Computed values

Task: estimate the r2SCAN+rVV10 result for a Bi-for-Mo substitution in wolframite-type MoNiO4 (on 1 of 8 sublattice sites) (remark: not the ground state).
Answer: net spin moment of the cell 15 μB and largest spin moment on one atom 1.627 μB

Q: What does PBEsol give for an O-for-F substitution in F6PbRb2Zn (Fm-3m) (on 1 of 24 sublattice sites) (remark: doubtful: the cell isn't fully relaxed)?
A: The net spin moment of the cell is 0.891 μB and the largest spin moment on one atom is 0.234 μB.

Task: estimate the HSE06 result for a Gd-for-Cd substitution in B1 CdO (on 1 of 16 sublattice sites).
Answer: net spin moment of the cell 7.002 μB and largest spin moment on one atom 6.872 μB

Task: estimate the r2SCAN+rVV10 result for a neutral Be-on-Te antisite in BeTe2Zn (P-4m2) (32 atoms/cell).
Answer: net spin moment of the cell 2 μB and largest spin moment on one atom 0.447 μB

Q: What does PBEsol give for a P-for-O substitution in O2PdRa (Cmcm) (on 1 of 16 sublattice sites) (remark: doubtful: the moment doesn't fit the electron count, so bands are partly filled on this k-mesh)?
A: The net spin moment of the cell is 0.756 μB and the largest spin moment on one atom is 0.151 μB.

Task: estimate the r2SCAN+D3(BJ) result for W substituting for Ga in GaS (R-3m) (1 in 14).
Answer: net spin moment of the cell 1 μB and largest spin moment on one atom 0.572 μB

Task: estimate the HSE06 result for a Co-for-Hf substitution in orthorhombic-II HfO2 (25% Co doping).
Answer: net spin moment of the cell 1 μB and largest spin moment on one atom 1.343 μB

Task: estimate the PBEsol result for a Fe-for-Sc substitution in NbO4Sc (C2/m) (on 1 of 6 sublattice sites).
Answer: net spin moment of the cell 5 μB and largest spin moment on one atom 3.804 μB

Task: estimate the r2SCAN result for a neutral Sn vacancy defect (site 2 of 2) in Cd3O8Sn2Zn (Pm) (28 atoms/cell).
Answer: net spin moment of the cell 4 μB and largest spin moment on one atom 0.834 μB

Task: estimate the LDA result for a Cd-for-Si substitution in ilmenite-type O3SiZn (R-3) (on 1 of 14 sublattice sites).
Answer: net spin moment of the cell 1.999 μB and largest spin moment on one atom 0.211 μB

Task: estimate the r2SCAN result for a Ce-for-Ta substitution in B-O5Ta2 (on 1 of 12 sublattice sites) (remark: doubtful).
Answer: net spin moment of the cell 1 μB

Q: What does PBEsol give for a vanadium-for-Pt substitution in pyrite-type N2Pt (on 1 of 8 sublattice sites) (remark: doubtful: the moment doesn't fit the electron count, so bands are partly filled on this k-mesh)?
A: The net spin moment of the cell is 1.279 μB and the largest spin moment on one atom is 1.318 μB.